Simulation summary

Within DFT-PBEsol, monoclinic CsKLi2Cd2O4 (Cm) is found to have a G_Hill of 15.97 GPa, a VRH Young's modulus of 43.24 GPa, a highest zone-center phonon frequency of the computed cell of 498.1 1/cm, a mixing energy relative to CsLiCdO2 and KLiCdO2 in the C2/m structure of 9.522 meV/atom, a Poisson's ratio (Voigt–Reuss–Hill average) of 0.354 and an isotropic aggregate VP of 3.806 km/s.

Within DFT-PBEsol, tetragonal Ni8P(100) surface (I4/mmm) (10.9 Å thick) is found to have a magnetic moment per atom of 0.34 μB per atom.

Within N12, rhombohedral Ti2VRuO6 (R3) is found to have an average DOS within approximately ±0.4 eV of the Fermi level of 0.646 states/eV per atom, a spin polarisation in the vicinity of the Fermi level of 54.31 % and a highest spin moment of any atom of 1.979 Bohr magnetons.

The (110) surface of RbSiH3 (P21/m) (14.0 Å film) was studied in r2SCAN+D3(BJ), where its conduction band minimum below the vacuum level equals 1.73 eV.

Ru substituting for Co in Ti2CoAl3 (P63/mmc) (25% Ru) was studied in DFT-HSE06, where its average DOS within approximately ±0.4 eV of the Fermi level equals 0.381 states/eV per atom, its spin polarisation in the vicinity of the Fermi level equals -0.46 %, its total magnetic moment per cell equals 11.75 Bohr magnetons and its highest spin moment of any atom equals 1.691 Bohr magnetons.

A neutral gallium-on-antimony antisite defect (Ga_{Sb}) (next to 1 Al and 3 Ga) in monoclinic Ga5Al3As6Sb2 (Pm) (periodic cell with 32 atoms) was studied in DFT-PBEsol, where its average outward relaxation of the first-neighbor shell around the defect equals -0.116 angstrom and its greatest distance moved by any host atom equals 0.155 angstrom.

Within DFT-r2SCAN, hexagonal NbAu2 (P6/mmm) is found to have an average DOS within approximately ±0.4 eV of the Fermi level of 0.345 states/eV per atom.

hexagonal MoGe2(0001) surface (P6_222) (9.0 Å thick) was studied in TPSS, where its work function equals 4.20 eV.

A neutral vacancy on the oxygen sublattice (V_{O}) (site 1 of 3) in monoclinic Mn4SnO8 (C2/m) (periodic cell with 26 atoms) was studied in DFT-PBEsol (remark: not the ground state), where its calculated energy separation between the highest filled and lowest empty states equals 0.197 eV.

rhombohedral SrNiSi2 (R3m) was studied in PET-OMat-S (machine-learned potential) (remark: without LO-TO splitting), where its top zone-centre optical mode equals 336 1/cm.

tetragonal MgInAl (P4/nmm) was studied in r2SCAN+SOC (remark: doubtful), where its average DOS within approximately ±0.4 eV of the Fermi level equals 0.439 states/eV per atom.

Within MS-PBEl, tetragonal CoGe2(101) surface (I4/mcm) (9.4 Å thick) is found to have a work function of 4.53 eV.

A slab cut parallel to the (101) plane of Ta4GeSi (≈8 Å thick, Ge → Ti substitution at the outermost Ge sites) was studied in DFT-r2SCAN, where its work function equals 3.99 eV.

Within DFT-PBEsol, the (100) surface of MgMnGe (P4/nmm) (3.8 Å film) is found to have a magnetic moment per atom of 0.99 μB per atom.

Within AM05, orthorhombic GaAl3P2As2 (Amm2) is found to have a harmonic average of the effective mass of holes over crystal directions of 0.260 m₀.

rhombohedral MgSc2Hf(10-10) surface (R-3m) (5.5 Å thick) was studied in DFT-PBEsol, where its work function equals 3.56 eV.

A 2D slab of monoclinic Zr3TaSe7Te (Cm) (2-layer-thick film) was studied in rVV10, where its average DOS within approximately ±0.2 eV of the Fermi level equals 0.375 states/eV per atom.

Within MS0, Ti2TaGe (P4/mmm) is found to have an average DOS within approximately ±0.4 eV of the Fermi level of 0.799 states/eV per atom.

Within HSE06+D3(BJ), a 2D slab of tetragonal Ni5AlSe2 (I4/mmm) (3-layer-thick film) is found to have a calculated electronic band gap of 0.00 eV.

Substitutional lead on the aluminum site (Pb_{Al}) (next to 6 Al, 4 Ni and 4 Ru) in tetragonal RuRhNiAl3 (P4mm) (8.33% Pb-doped) was studied in DFT-HSE06, where its average DOS within approximately ±0.4 eV of the Fermi level equals 0.196 states/eV per atom.

monoclinic Au2Ag12In5(110) surface (C2/m) (13.3 Å thick) was studied in DFT-PBEsol, where its average distance from each atom to its closest neighbor equals 2.752 angstrom, its film thickness (nucleus to nucleus) equals 12.25 angstrom and its shortest interatomic contact equals 2.637 angstrom.

Substitutional zinc on the aluminum site (Zn_{Al}) (site 2 of 2) in monoclinic BaAl4O7 (C2/c) (1-in-8 replacement) was studied in MACE-MPA-0 (machine-learned potential), where its substitution energy equals 5.26 eV.

Substitutional vanadium on the mercury site in cinnabar HgTe (1-in-12 replacement) was studied in DFT-HSE06 (remark: doubtful: it includes the strain energy of another functional's geometry), where its substitution energy equals -0.92 eV.

beta-Ca3N2 was studied in DFT-HSE06, where its formation energy equals -0.73 eV/atom. As measured, Ca3N2 (Ia-3) has a formation enthalpy of -439.3 kJ/mol (single crystal, 298 K).

Within EAM (force field), Au5Ag2Al (Pbam) is found to have a bulk modulus K of 141 GPa.

Within DFT-r2SCAN, Cl substituting for O in H2Cu3O2F4 (P21/c) (1 in 8) (remark: not the ground state) is found to have a substitution energy of 2.06 eV.

Substitutional cadmium on the zinc site (Cd_{Zn}) in cubic Zn2TiO4 (Fd-3m) (1-in-8 replacement) was studied in MGGAC, where its calculated width of the largest electronic gap close to EF equals 4.017 eV and its calculated energy separation between the highest filled and lowest empty states equals 4.017 eV. When undoped Zn2TiO4 (cubic inverse spinel, Fd-3m) is measured, the optical gap is 3.56 eV (direct Tauc plot, phase assigned within multiphase powder, diffuse reflectance Tauc plot).

A neutral Br vacancy in K3OBr (P4/mbm) (30-atom cell, from the pure elements) was studied in DFT (LDA) (remark: doubtful: it includes the strain energy of another functional's geometry), where its energy of formation equals 4.28 eV.

Within DFT-r2SCAN, monoclinic Cu2ZnSiSe2Te2 (C2) is found to have a formation energy of -0.34 eV/atom.

A neutral Co vacancy in MnCoPd6 (P4/mmm) (32-atom cell) was studied in DFT-r2SCAN, where its average DOS within approximately ±0.4 eV of the Fermi level equals 0.812 states/eV per atom, its spin polarisation in the vicinity of the Fermi level equals -32.16 %, its total magnetic moment per cell equals 30.75 Bohr magnetons and its highest spin moment of any atom equals 4.247 Bohr magnetons.

Within BEEF-vdW, hexagonal Sc2Cu3Al (P6_3/mmc) is found to have an average DOS within approximately ±0.4 eV of the Fermi level of 0.787 states/eV per atom.

Substitutional fluorine on the oxygen site (F_{O}) (site 1 of 2) in trirutile-type MgBi2O6 (1-in-24 replacement) was studied in r2SCAN+D3(BJ)-ATM, where its substitution energy equals -1.89 eV.